Simulation summary

ZnTe2O3F4 [Pmn2_1] by G0W0 with spin-orbit coupling => calculated VBM–CBM gap 5.9 eV
Cu2ZrGeO6 [I4/mmm] by r²SCAN => calculated VBM–CBM gap 0.0 eV
LaCu2Au4 [Pnma] by r²SCAN => formation energy per atom -0.4 eV atom⁻¹
Ta2ReSi [P42/nbc], (101) surface by r²SCAN => surface energy γ 2.7 J m-2
CaB2TeO6 [Pna2_1] by r²SCAN => D_calc 3.85 g/cc, E_compound − E_competing phases 48 meV/atom, cohesive energy 5.71 eV atom⁻¹
SnTeO4 [C2/c] by r2SCAN+rVV10 => calculated direct gap E_g^dir 2.57 eV
ErMo3 [P4/n] by r²SCAN => formation energy per atom 0.1 eV atom⁻¹
GdRuO3 [Cmcm] by HSE => calculated direct gap E_g^dir 2.23 eV
MnO2 [Pbcn], (110) surface by r2SCAN+U => valence band maximum below the vacuum level 7.3 eV
CO2 [P2_1] by HSE => calculated VBM–CBM gap 7.1 eV
FeAlO3 [R3c] by HSE => calculated VBM–CBM gap 3.9 eV
LaThC [P-3m1] by r2SCAN+rVV10 => atomic volume 25 Å³ per atom
CoGeS4 [C2/m] by r2SCAN+rVV10 => D_calc 3.46 g/cc, E_compound − E_competing phases 88 meV/atom, cohesive energy 3.92 eV atom⁻¹
HfWO4 [Pmc2_1] by r2SCAN+U => spin-spiral stabilization energy relative to the most stable collinear configuration 0.0 meV per magnetic atom, twist rate of the spin spiral 0 ° per nm, spin-spiral turn angle between the closest neighbors that turn, measured from collinear alignment 0.00 deg
PbGe2O6 [P21212] by r²SCAN => magnetic moment 0.0 μB per atom
CuMgV2O6 [P-1] by r2SCAN+U => maximum local magnetic moment 0.77 μB, net magnetization 0.12 T, FM stabilisation energy against the most favourable competing order 1 meV per magnetic atom